First-principles data

a-SiO2 terminated by OH at an areal density of 4.1 nm⁻², band of the rock of CH3 bonded to N (mixed with the symmetric N-C stretch of CH3 bonded to N; Si-N stretch of N bonded to two C and Si; the 5th highest in wavenumber of 6 such; one mode per cell) at the reacting site after the step O-H* + SiMe2(NMe2)2 → O-SiMe(NMe2)2* + CH4, 1.5 nm² surface cell by rev-vdW-DF2 (remark: such values missed their lab check in r2SCAN+rVV10; one small patch, and a learned potential made the glass; the product may have lower forms) -> wave number (harmonic) 1001 cm-1
Langmuir–Hinshelwood step Al(CH3)2* + RhF6* → Al(CH3)2F* + RhF5* on Rh(111) by harmonic transition-state theory on optB88-vdW//rev-vdW-DF2 (remark: the same calculation in rev-vdW-DF2 missed its lab check on barriers; the saddle is only one stage's, and another may be higher; a lower minimum lies just before the saddle; DFT didn't follow the whole path) -> log₁₀(k1/s⁻¹), forward step, per site with θ = 1 for each adsorbed reactant, T = 200 °C 13.0, log₁₀(k1/s⁻¹), forward step, per site with θ = 1 for each adsorbed reactant, T = 300 °C 13.1, log₁₀(k1/s⁻¹), forward step, per site with θ = 1 for each adsorbed reactant, T = 400 °C 13.1
amorphous Si3N4, surface groups: 4.3 NH2/nm² + 4.3 NH/nm², reaction N-H* + Hf(OtBu)4 → N-Hf(OtBu)3* + tBuOH (Hf(OtBu)4 = tetrakis(tert-butoxo)hafnium), 2.33 nm² surface unit cell, gas-phase pressure of 10 Pa by transition-state theory on HSE06-D3(BJ)//r²SCAN+rVV10 (remark: r2SCAN+rVV10 missed its lab check on sticking probabilities; its edge-sharing tetrahedra may be unusually reactive; one patch of a glass that a learned potential made; the slab has a lower form) -> Arrhenius activation energy Ea with the adsorbed state as initial state, T = 250 °C 0.42 eV, log10 k_fwd (k_fwd in s⁻¹, adsorbed reactant) at 250 °C 9.2, log10 of the rate constant of the reverse reaction in s⁻¹ at 250 °C 9.4, base-10 logarithm of the reactive sticking coefficient, 250 °C -1.1
α-GaN, Al_Ga–N_i pair, charge +2, spin 1/2, about C1 symmetry, nucleus: Ga with 4 N at 1.88 to 2.12 Å, 2.62 Å from the atom with the most spin by HSE (remark: the isotropic part lacks core polarization) -> ⁶⁹Ga isotropic hyperfine coupling 36.0 MHz, dipolar hyperfine coupling T(⁶⁹Ga) (A∥ = A_iso + 2T) 12.4 MHz
clean W(110), reaction HfCp2Me2 → Hf(C5H5)2Me* + Me* (HfCp2Me2 = bis(cyclopentadienyl)dimethylhafnium) at a full inhibitor layer of pyridine (bound by pyridine → C5H4N* + ½ H2; 4.7 per nm²), less one molecule per cell,, 1.48 nm² surface unit cell, gas-phase pressure of 10 Pa by transition-state theory on r²SCAN+rVV10 (remark: not checked against measurements; an unconfirmed saddle; with estimated vibrations) -> lg(A/s⁻¹) for the forward reaction of the adsorbed reactant, T = 250 °C 10.0, log10 k_fwd (k_fwd in s⁻¹, adsorbed reactant) at 250 °C -9.2
wet-etch step in which aqueous Cl⁻ breaks the Ga-O bond of the Ga2O3 cluster model Ga(OH)2(H2O)-OGa(OH)2(H2O), 3 added explicit waters, c(etchant) = 1 mol/L, via initial addition of the new group to the metal by ωB97M-V/C-PCM//B3LYP-D4 (remark: this method missed its lab check; includes the metal's uptake of water; the metal may hold too few waters; forms with a further bridge, which can be much lower, were left out) -> relative Gibbs energy of the pre-reactive complex (25 °C, separated reactants as zero) -14.4 kJ/mol, ΔG_TS1 referenced to the separate reactants (Ga–Cl bond making and H transfer, T = 25 °C) -4.4 kJ/mol, ΔG of the intermediate vs. separated reactants (bond intact, new ligand other than H2O on the metal, 25 °C) -21.2 kJ/mol, ΔG‡(TS2) with respect to the separated reactants for Ga–O bond scission at 25 °C -2.0 kJ/mol, Gibbs free energy change from the separated reactants to the product complex at 25 °C -3.5 kJ/mol
clean Ru(0001), reaction [C2H3O2]* + MoCl5 → Cl* + [C2H3O2]MoCl4* at a full inhibitor layer of acetic acid (bound by AcOH → C2H3O2* + ½ H2; 7.6 per nm²), less one molecule per cell,, surface cell area 1.57 nm² by rev-vdW-DF2//r²SCAN+rVV10 (remark: not checked against measurements; from a constrained structure, not a true saddle; the top may be a constrained point on the way into the layer) -> apparent activation energy relative to the separated reactants -0.53 eV
freestanding (001)-oriented tetragonal Hf0.5Zr0.5O2 (P42/nmc) thin film with a thickness of 6 cation layers, indices for lattice parameters 3.6, 3.6 and 5.2 Å, cation planes alternately Hf and Zr, 1×2 slab, pristine surfaces by r²SCAN+rVV10 (remark: not checked against measurements; it may have no barrier to the lower form; only metastable) -> mean metal–ligand bond distance ⟨d⟩ in metal layer 1 numbered from the surface and averaged over the two faces 2.049 angstrom, mean metal–ligand bond distance ⟨d⟩ in metal layer 2 numbered from the surface and averaged over the two faces 2.110 angstrom, mean metal–ligand bond distance ⟨d⟩ in metal layer 3 numbered from the surface and averaged over the two faces 2.130 angstrom
glassy Ga2O3, Ga atom (neighbours O at 1.80, 1.86, 1.87 and 1.87 Å; nearest metal Ga at 2.99 Å; 2.43 Å from the defect) at interstitial H (charge +1; as a hydroxyl; nearest metals Ga at 2.4 Å, Ga at 2.4 Å, Ga at 2.7 Å, Ga at 2.7 Å and Ga at 2.7 Å) by r²SCAN (remark: not checked against measurements; a learned potential made the glass; without the cell's charged background, about 0.2 eV higher per unit of positive charge; with the core hole its sign may differ) -> initial-state ΔBE(Ga 1s) vs. the Ga mean in the defect-free film 0.15 eV, Ga 1s BE shift (initial state only, same atom, defective minus pristine) 0.47 eV
Al (Fm-3m), under a constant hydrostatic tension of 2 GPa, in tension along [111], other stresses relaxed, stress and strain counted from the hydrostatic state by GGA-PBEsol -> Cauchy stress at 1% tensile strain 0.82 GPa, Cauchy stress at 2.5% tensile strain 1.96 GPa, Cauchy stress at 5% tensile strain 3.65 GPa, Cauchy stress at 7.5% tensile strain 5.09 GPa, Cauchy stress at 10% tensile strain 6.31 GPa, Cauchy stress at 12.5% tensile strain 7.33 GPa
amorphous In-Ga-Zn oxide (In:Ga:Zn = 4:1:1), O atom (of those within 4 Å) whose 1s level changes most at an O vacancy (charge +2) by LAK on r²SCAN geometries (remark: such values missed their lab check; a learned potential made the glass; some sites include a lasting rearrangement of the glass) -> mean absolute nuclear quadrupole coupling constant C_Q of oxygen-17 across 16 sites 3.84 MHz, unsigned ¹⁷O QCC (C_Q), min. over 16 sites 1.82 MHz, highest absolute value of C_Q(¹⁷O) across 16 sites 5.90 MHz, 1σ spread in the magnitude of C_Q(¹⁷O) across 16 sites 1.19 MHz, average magnitude of C_Q = e²qQ/h for ¹⁷O over the 3 sites with a bonding environment of 2 In and 1 Ga 4.62 MHz, size of the quadrupole coupling C_Q of ¹⁷O (mean over the 3 sites where it's bonded to 2 In, 1 Ga and 1 Zn) 2.91 MHz
hydroxylated monoclinic ZrO2(-111), with 4.5 bridging OH per nm², reaction O-Zr(NMe2)3* + O3 → O-Zr(NMe2)2(NMeCH2-OOOH)* (oxidant's insertion; following O-H* + Zr(NMe2)4 → O-Zr(NMe2)3* + HNMe2; the grafted Zr is bonded to two O of the surface), 1.33 nm² cell by r²SCAN+rVV10 -> bond distance of the new C-O bond in the product state 1.47 angstrom, bond distance of the new H-O bond in the product state 0.97 angstrom
excess Li atom dissolved in OSG (SiCOH) with 1 methyl : 3 Si, in charge state +1, mean value across supercells by r²SCAN (remark: the glass is a bond-switching model) -> Bader charge of Li in the initial state of the migration 0.92 e, net magnetic moment (spin) before the hop 0 Bohr magnetons, nearest-neighbour distance of Li in the initial state of migration 1.96 angstrom, initial-state strain energy of the glass matrix for migration 0.63 eV
Cu(111) + 9.1 F/nm² (adsorbed on the bare surface), 0.66 nm² supercell by r²SCAN+rVV10 -> Bader charge averaged over added fluorine atoms that occupy fcc hollow sites and bind 3 Cu each -0.68 e, mean bond length d_F–Cu of an fcc-site F adatom bonded to 3 Cu 2.028 angstrom
gas-phase reaction Si(NH2)2(NMe2)2 → Si(NH2)(NMe2)2 + NH2 by a collision-limit estimate on r²SCAN-D4//PBE0-D3(BJ) (remark: not checked against measurements) -> log10(k∞,max/s⁻¹) at 200 °C -27.9, log10(k∞,max/s⁻¹) at 300 °C -19.5, log10(k∞,max/s⁻¹) at 400 °C -13.7
O vacancy holding two H in amorphous In-Ga oxide (In:Ga = 1:2), site average by HSE (remark: a learned potential made the glass; not checked against measurements; a larger cell would probably lower r2SCAN's barrier at some sites) -> smallest single-jump barrier from two H on metal atoms to molecular H2 in the 0 charge state 1.91 eV, minimum single-hop activation energy for 2 M–H → M–H + OH (q = 0) 1.30 eV
InGaZnO4 (amorphous, 6.9 surface OH per nm²), N atom (in C6H18N3Si; bonded to 2 C and Si; accepting an H bond from O; one of 3 alike) of reacted SiH(NMe2)3 (split into C6H18N3Si (on O) and H (on Ga)), adsorbed at an areal density of 0.86/nm² by r²SCAN ΔSCF on r²SCAN+rVV10 geometries (remark: not checked against measurements; one small patch, and a learned potential made the glass; the surface is metastable, as it has a lower form; other products may be lower) -> N 1s binding energy shift with respect to N bound to 2 C and one Si in gaseous tris(dimethylamino)silane -0.20 eV, initial-state contribution to the N 1s core-level shift relative to N bonded to 2 C and Si in gas-phase SiH(NMe2)3 0.83 eV, final-state (screening) part of the N 1s shift (relative to N bonded to 2 C and Si in gaseous SiH(NMe2)3) -1.03 eV
a-In–Ga–Zn–O with cation ratio In:Ga:Zn = 3:1:1, O atom (bonded to 3 In and 1 Ga; 3.78 Å from the defect) at an O vacancy holding one H (charge -1; as H on metal; the missing O was bonded to 2 In and 1 Zn; nearest metals In at 1.6 Å, In at 2.1 Å, In at 2.2 Å, Zn at 2.6 Å and Zn at 3.1 Å) by r²SCAN (remark: not checked against measurements; a learned potential made the glass; it may ionize in a larger cell; metals trap two of the electrons, and in HSE06 such forms are almost never as stable as charge +1; without the cell's charged background, about 0.2 eV higher per unit of positive charge; with the core hole its sign may differ) -> initial-state ΔBE(O 1s) vs. the O mean in the defect-free film -0.01 eV, O 1s BE shift (initial state only, same atom, defective minus pristine) -0.16 eV
charge-compensated Al/Ga co-doped polar orthorhombic Hf0.5Zr0.5O2 (Pca2_1) with Al on 6.25% and Ga on 6.25% of cation sites and vacancies on 3.12% of O sites, stress-free, Hf14Zr14Al2Ga2O62 SQS supercell, one configuration by HSE (remark: not checked against measurements; the polar phase is strongly distorted) -> calculated bandgap (counting any defect levels) 5.53 eV
gaseous ReF5, name: rhenium pentafluoride by B2GP-PLYP-D3(BJ)//ωB97X-D3(BJ) (remark: not checked against measurements) -> vertical IP 10.52 eV, AIE 10.22 eV, E(neutral) − E(anion) with both at the neutral equilibrium geometry 2.09 eV, adiabatic electron affinity 3.28 eV, negative-ion vertical detachment energy 4.06 eV
SiO2 on strain-relaxed Si0.25Ge0.75(001), Si atom (bonded to 3 O at 1.61 to 1.63 Å and 1 Ge at 2.40 Å; 0.8 Å into the amorphous SiO2 from the interface) in a stack by PBEsol ΔSCF on HSE06 geometries (remark: atoms' shifts narrowly missed their lab check; one small model of the interface; the alloy is an ordered stand-in; the frozen core made Si's shifts 12% too large in test molecules; includes this model's interface dipole) -> core-level shift (CLS) of Si 2p from its mean binding energy at interior sites of the Si0.25Ge0.75 2.41 eV, Si 2p BE shift due to initial-state effects, relative to the average BE inside the Si0.25Ge0.75 1.13 eV, final-state term of ΔEB(Si 2p) relative to the mean line in the Si0.25Ge0.75 interior 1.28 eV
monoclinic (P21/c) ZrO2 with In on 6.25% of the cation sites and Nb on 6.25% of the cation sites, stress-free, one quasi-random Zr28In2Nb2O64 cell by r²SCAN+rVV10 (remark: not checked against measurements) -> energy difference from the polar Pca2_1 phase, E − E(Pca2_1) -27.2 meV per formula unit
the reaction SiCl3N(C(CH3)(NCH(CH3)2))(CH(CH3)2)* → SiCl2N(C(CH3)(NCH(CH3)2))(CH(CH3)2)* + Cl* on Si-terminated CoSi2(111) by r²SCAN+rVV10//rev-vdW-DF2 (remark: not checked against measurements; a lower, chelated state may have been missed) -> ΔE of reaction with adsorbates at infinite separation -1.88 eV
clean TiN(100), reaction Ru(EtCp)2 → C14H17Ru* + H* (by C-H scission, on the surface's metal atoms; Ru(EtCp)2 = bis(ethylcyclopentadienyl)ruthenium) at a full inhibitor layer of hexamethyldisilazane (bound by SiMe3(NHSiMe3) → Si2C6H18N* + ½ H2; 1.7 per nm²), 1.78 nm² surface unit cell, gas-phase pressure of 10 Pa by transition-state theory on optB88-vdW//r²SCAN+rVV10 (remark: not checked against measurements; assumes that the H is carried off; its electronic state is in doubt; with estimated vibrations) -> log10 of the net turnover frequency in s⁻¹ at 150 °C, neglecting competing reactions -14.4, log10 of the net turnover frequency in s⁻¹ at 250 °C, neglecting competing reactions -11.8, log10 of the net turnover frequency in s⁻¹ at 350 °C, neglecting competing reactions -10.0